Calculated properties

## 5-layer stack of InSe in AbbA BccB CaaC AbbA BccB stacking, registry given bottom first, anions in caps
DFT-LDA results
remark: not checked against measurements
interlayer distance between the facing atomic planes of layers 1 and 2 from the bottom: 2.869 Å
interlayer distance between the facing atomic planes of layers 2 and 3 from the bottom: 2.869 Å
interlayer distance between the facing atomic planes of layers 3 and 4 from the bottom: 2.870 Å
interlayer distance between the facing atomic planes of layers 4 and 5 from the bottom: 2.869 Å

## a 5-layer stack of BN in Ab Ca Ab Bc Cb stacking, sites lettered from the bottom, anions in capitals
rev-vdW-DF2 results
remark: not checked against measurements
interlayer distance between the facing atomic planes of layers 1 and 2 from the bottom: 3.269 Å
interlayer distance between the facing atomic planes of layers 2 and 3 from the bottom: 3.258 Å
interlayer distance between the facing atomic planes of layers 3 and 4 from the bottom: 3.262 Å
interlayer distance between the facing atomic planes of layers 4 and 5 from the bottom: 3.289 Å

## 5-layer stack of WSe2 in AbA BcB CaC AcA CbC stacking, registry given bottom first, anions in caps
rev-vdW-DF2 results
remark: not checked against measurements
interlayer distance between the facing atomic planes of layers 1 and 2 from the bottom: 3.185 Å
interlayer distance between the facing atomic planes of layers 2 and 3 from the bottom: 3.185 Å
interlayer distance between the facing atomic planes of layers 3 and 4 from the bottom: 3.178 Å
interlayer distance between the facing atomic planes of layers 4 and 5 from the bottom: 3.186 Å

## a stack of α-In2Se3 (fourfold side up), α-In2Se3 (fourfold side down) and α-In2Se3 (fourfold side down) (bottom to top) in AcBbA BaAcB AbBcA stacking, sites lettered from the bottom, anions in capitals
r2SCAN+rVV10 results
remark: not checked against measurements; rough, as the gap is nearly or fully closed
interlayer distance between the facing atomic planes of layers 1 and 2 from the bottom: 3.166 Å
interlayer distance between the facing atomic planes of layers 2 and 3 from the bottom: 3.104 Å

## 5-layer stack of WS2 in AbA BaB CbC BcB CbC stacking, registry given bottom first, anions in caps
DFT-LDA results
remark: not checked against measurements
interlayer distance between the facing atomic planes of layers 1 and 2 from the bottom: 2.947 Å
interlayer distance between the facing atomic planes of layers 2 and 3 from the bottom: 2.941 Å
interlayer distance between the facing atomic planes of layers 3 and 4 from the bottom: 2.952 Å
interlayer distance between the facing atomic planes of layers 4 and 5 from the bottom: 2.948 Å

## a 4-layer stack of MoS2 in AbA BcB CaC AbA stacking, sites lettered from the bottom, anions in capitals
r2SCAN+rVV10 results
interlayer distance between the facing atomic planes of layers 1 and 2 from the bottom: 3.102 Å
interlayer distance between the facing atomic planes of layers 2 and 3 from the bottom: 3.094 Å
interlayer distance between the facing atomic planes of layers 3 and 4 from the bottom: 3.102 Å

## 5-layer stack of H-MoTe2 in AbA CaC AbA CaC AbA stacking, registry given bottom first, anions in caps
r2SCAN+rVV10 results
interlayer distance between the facing atomic planes of layers 1 and 2 from the bottom: 3.571 Å
interlayer distance between the facing atomic planes of layers 2 and 3 from the bottom: 3.563 Å
interlayer distance between the facing atomic planes of layers 3 and 4 from the bottom: 3.563 Å
interlayer distance between the facing atomic planes of layers 4 and 5 from the bottom: 3.571 Å

## a stack of α-In2Se3-type Ga2Se3 (fourfold side down), α-In2Se3-type Ga2Se3 (fourfold side up) and α-In2Se3-type Ga2Se3 (fourfold side down) (bottom to top) in AbBcA BcAaB AbBcA stacking, sites lettered from the bottom, anions in capitals
rev-vdW-DF2 results
remark: not checked against measurements
interlayer distance between the facing atomic planes of layers 1 and 2 from the bottom: 3.027 Å
interlayer distance between the facing atomic planes of layers 2 and 3 from the bottom: 3.252 Å

## 1L-WSe2 on 2L-MoSe2 (AbA BaB AcA from the bottom), registry given bottom first, anions in caps, strained to a shared lattice constant a
r2SCAN+rVV10 results
remark: not checked against measurements
interlayer distance between the facing atomic planes of layers 1 and 2 from the bottom: 3.254 Å
interlayer distance between the facing atomic planes of layers 2 and 3 from the bottom: 3.271 Å

## 8-layer MoSe2 with AbA BcB CaC AbA BcB CaC AbA BcB stacking, registry given bottom first, anions in caps
optB86b-vdW results
remark: not checked against measurements
interlayer distance between the facing atomic planes of layers 1 and 2 from the bottom: 3.167 Å
interlayer distance between the facing atomic planes of layers 2 and 3 from the bottom: 3.169 Å
interlayer distance between the facing atomic planes of layers 3 and 4 from the bottom: 3.170 Å
interlayer distance between the facing atomic planes of layers 4 and 5 from the bottom: 3.171 Å
interlayer distance between the facing atomic planes of layers 5 and 6 from the bottom: 3.170 Å
interlayer distance between the facing atomic planes of layers 6 and 7 from the bottom: 3.169 Å